formula, system, method, remark, result
the transition state for diffusion of N into the Rh(100) surface, "the most weakly bound atom of an adsorbed layer of 10.4 N atoms/nm² (6 per cell), with the others left on the surface, between its most stable site up to 2.15 Å deep and that 2.15 to 4.3 Å deep", rev-vdW-DF2, "a whole plane shifted sideways, so it may depend on the slab's size", "N local-mode frequency, lower of two normal to the migration path, host frozen 638 cm-1; higher of the two N vibrational frequencies perpendicular to the path (host atoms fixed) 724 cm-1"
atomic nitrogen on Ru(10-11), "the most weakly bound atom of an adsorbed layer of 4.5 N atoms/nm² (3 per cell), with the others left on the surface, most stable site", rev-vdW-DF2, -, "smallest of the three nitrogen vibration frequencies in the rigid-lattice approximation 412 cm-1; N vib. freq. (fixed host, 2nd highest of 3 modes) 421 cm-1; N vibrational frequency (highest of three modes, frozen lattice) 573 cm-1"